DFT results

When a pair of substitutional F and S atoms on the Cu sublattice of copper [Fm-3m, no. 225] (108-site supercell, 2.91 Å apart, on lattice sites 2.53 Å apart, sharing no host neighbours) is calculated with PBEsol on rescaled r2SCAN geometries (remark: the same calculation in r2SCAN missed its lab check on indium's pairs in Cu and Ag), the E$_{bind}$ (> 0 attractive, < 0 repulsive) is 0.424 eV.